According to r2SCAN meta-GGA, Li2Mn2GaTe5 in P21 has an E$_{form}$ of -0.65 eV per atom.
At the r2SCAN meta-GGA level, ScTaO$_{4}$ in P-1, #2 (nonmagnetic calculation) shows an E$_{form}$ of -3.47 eV per atom.
At the r²SCAN+rVV10 level, Pb$_{2}$MnNbO$_{6}$ in I2$_{1}$2$_{1}$2$_{1}$, #24 shows a mass density of 8.08 g/cc, an E$_{hull}$ (compound itself excluded from the hull) of 64 meV atom⁻¹, a cohesive energy (E$_{coh}$) of 5.42 eV per atom and a N(E$_{F}$) of 0.01 per eV per atom.
According to r2SCAN meta-GGA, In$_{2}$S$_{3}$ in C2/m, #12 has a mass density of 4.52 g/cc, an E$_{hull}$ (compound itself excluded from the hull) of 30 meV atom⁻¹ and a cohesive energy (E$_{coh}$) of 3.47 eV per atom. Experimentally, In2S3 (I41/amd) has a cohesive energy of 3.45 eV per atom (heats of formation). Experimentally, In2S3 (β, I41/amd) has a density of 4.63 g/cm³ (300 K).
At the GGA-PBE level, Ca$_{3}$Tm in P6$_{3}$/mmc, #194 (remark: 4f moments left out) shows a magnetization M of 0.00 μB/atom.
According to r²SCAN+rVV10, witherite (BaCO3) in Pnma has a mass density of 4.40 g/cc, an E$_{hull}$ (compound itself excluded from the hull) of -390 meV atom⁻¹ and a cohesive energy (E$_{coh}$) of 6.19 eV per atom. In the lab, BaCO3 (Pnma) shows a density of 4.3 g/cm³ (synthetic).
According to r²SCAN+rVV10, GeAsTe in P-3m1, #164 has an E$_{form}$ of -0.03 eV per atom.
According to r²SCAN+U, Mn$_{2}$(CO$_{3}$)(SO$_{3}$) in Pmc2$_{1}$, #26 has a maximum local magnetic moment of 4.28 Bohr magnetons, a saturation magnetization of 0.00 T and an energy of the lowest non-ferromagnetic order relative to the ferromagnetic state of -14 meV per magnetic atom.